First-principles data

r2SCAN+rVV10 predicts that Ru₃Rh₃Pt₄Ge₂ (ruthenium rhodium platinum germanide) in P3m1 (remark: the magnetic order is undecided) has a net magnetic moment of 0.17 μB/atom.